[MEAM (force field)] MnFe2 [P-3m1, No. 164]: elastic constant C44 = 31.50 GPa, Poisson's ratio (Hill average) = 0.382, longitudinal speed of sound in a polycrystal = 5.277 km/s, transverse speed of sound in a polycrystal = 2.308 km/s, elastic Debye temperature = 339.2 K
[DFT (PBEsol)] HfMn [Pm-3m, No. 221]: elastic constant C44 = 57.46 GPa, largest spin moment on one atom = 0.873 μB, transverse speed of sound in a polycrystal = 2.365 km/s, elastic Debye temperature = 316.9 K
[SevenNet-0 (machine-learned potential)] GaAlAsSb [P3m1]: elastic constant C44 = 20.23 GPa
[GFN1-xTB (tight binding)] hexagonal-diamond Ge [P63/mmc]: elastic constant C44 = 27.32 GPa, Poisson's ratio (Hill average) = 0.304, Vickers hardness (empirical estimate) = 4.762 GPa, longitudinal speed of sound in a polycrystal = 4.753 km/s, transverse speed of sound in a polycrystal = 2.523 km/s, elastic Debye temperature = 289.6 K; vs observed: Ge (Fd-3m): longitudinal speed of sound 5.18 km/s (293 K), transverse speed of sound 3.1 km/s (293 K); Ge (diamond cubic, Fd-3m): Poisson's ratio 0.278 (125 to 375 K); Ge (diamond, Fd-3m): Knoop hardness 780 kgf/mm² (300 K); Ge (phase not stated): Debye temperature 374 K (listed as high-temperature value)